r2SCAN+SOC gives the point defect Hg_Ag in palladium silver phosphide Pd5AgP in P4/mmm (site fraction 1/4) (remark: doubtful: it includes the strain energy of another functional's geometry) a substitution energy of -0.66 eV.